Calculated properties

PBE run on BaCdBiF (P4/nmm), -2% uniaxial strain along [001] finished: energy relative to the unstrained cell = 0.908 meV/atom, uniaxial stress, positive in tension = -0.511 GPa
MACE-MPA-0 (machine-learned potential) run on hexagonal VBC (P-6m2), +2.4% (11-20) biaxial strain, out-of-plane dimension fixed finished: energy relative to the unstrained cell = 17.91 meV/atom, mean in-plane stress, positive in tension = 14.79 GPa
PBEsol run on 14H-SiC (P3m1), +3% biaxial strain in the (10-10) plane (remark: doubtful) finished: energy relative to the unstrained cell = 28.94 meV/atom
PW91 run on SnTiS4, isolated sheet, ε_biax = +1.2% in plane finished: energy relative to the unstrained cell = 2.635 meV/atom, mean in-plane stress, positive in tension = 0.923 N/m
PET-OMat-S (machine-learned potential) run on orthorhombic GaIn7 (Cmmm), uniaxial strain ε = +0.75% along [100] finished: energy relative to the unstrained cell = -0.013 meV/atom, uniaxial stress, positive in tension = -0.092 GPa
PBEsol run on rhombohedral GaAl2ScO6 (R3), strained +2.25% in shear between [1-100] and [0001] finished: energy relative to the unstrained cell = 1.453 meV/atom, shear stress = 2.140 GPa
MACE-MPA-0 (machine-learned potential) run on monoclinic AlAgSSe (Cc), +1.5% (010) biaxial strain, out-of-plane dimension fixed finished: energy relative to the unstrained cell = 3.870 meV/atom, mean in-plane stress, positive in tension = 1.700 GPa
PBE run on double perovskite Pb2MgTeO6 (Fm-3m), +0.5% biaxial strain parallel to (001) finished: energy relative to the unstrained cell = 0.332 meV/atom, mean in-plane stress, positive in tension = 1.020 GPa
PBEsol run on monoclinic InSc4N5 (C2/m), uniaxial strain ε = -2% along [100] finished: energy relative to the unstrained cell = 5.374 meV/atom, uniaxial stress, positive in tension = -7.364 GPa
PET-OMat-S (machine-learned potential) run on Ag3Cu3Sn2 (Pmm2), -3% biaxial strain in the (001) plane finished: energy relative to the unstrained cell = 7.041 meV/atom, mean in-plane stress, positive in tension = -2.368 GPa
SevenNet-l3i5+D3(BJ) (machine-learned potential) run on rhombohedral LiNa3Cl3I (R3m), +1% biaxial strain parallel to (0001) finished: energy relative to the unstrained cell = 0.649 meV/atom, mean in-plane stress, positive in tension = 0.446 GPa
PET-OMAD-S (machine-learned potential) run on hexagonal ZrHfN2 (P-6m2), -2.25% strain along the [1-100] axis, no transverse cell relaxation finished: energy relative to the unstrained cell = 8.573 meV/atom, uniaxial stress, positive in tension = -10.80 GPa
PBEsol run on tetragonal InScN2 (P4/mmm), +1% strain along the [110] axis, no transverse cell relaxation finished: energy relative to the unstrained cell = 1.090 meV/atom, uniaxial stress, positive in tension = 3.189 GPa
GFN1-xTB (tight binding) run on trigonal Ge7Sn (P3m1), +1.5% biaxial strain parallel to (0001) finished: energy relative to the unstrained cell = 3.770 meV/atom, mean in-plane stress, positive in tension = 1.622 GPa
rigid-ion Morse (force field) run on rhombohedral Ti2AlCuO6 (R3), uniaxial strain ε = -1% along [1-100] finished: energy relative to the unstrained cell = 0.786 meV/atom, uniaxial stress, positive in tension = -2.695 GPa
SevenNet-l3i5 (machine-learned potential) run on orthorhombic TaSbO5 (Amm2), uniaxial strain ε = -1.6% along [010] finished: energy relative to the unstrained cell = 2.596 meV/atom, uniaxial stress, positive in tension = -3.648 GPa